Computed values

formula  space group  functional  remark  formation energy [eV per atom]
Sb2Se2Te  R3m  PBE+D3(BJ)  -  -0.23
ScGaN2  R-3m  PET-MAD-S 1.6 (machine-learned potential)  -  -1.20
1T-rhodium ditelluride  -  r²SCAN+rVV10  doubtful: it includes the strain energy of another functional's geometry  -0.43
TiSiC2  P3m1  DFT-PBEsol  -  -0.09
rubidium gold selenide RbAuSe  Cmcm  DFT-PBE  -  -0.76
Pb2SnGeS6  Amm2  DFT-r2SCAN  doubtful: it includes the strain energy of another functional's geometry  -0.48
Ag4AsH  R-3m  DFT-PBEsol  -  0.26
Pt5PdGe2Si  Amm2  PET-OMat-S (machine-learned potential)  -  -0.50
In2Ga2Se3Te  P3m1  PET-OMAD-S (machine-learned potential)  doubtful: it includes the strain energy of another functional's geometry  -0.41
CdZn3Te4  Amm2  MACE-MPA-0 (machine-learned potential)  -  -0.48
GeSiCSn  R3m  DFT-PBEsol  -  0.43
TiTaNbN3  P3m1  DFT-PBEsol  -  -1.44
TaVO5  Cmcm  DFT-PBE  doubtful  -2.39
BiSb3SeTe5  Imm2  vdW-DF-cx  doubtful: it includes the strain energy of another functional's geometry  -0.03
ordered In0.75Ga0.25Te  I422  DFT (LDA)  doubtful: it includes the strain energy of another functional's geometry  -0.16
scandium gallium aluminum oxide ScGa2AlO6  Cm  SevenNet-l3i5 (machine-learned potential)  -  -2.54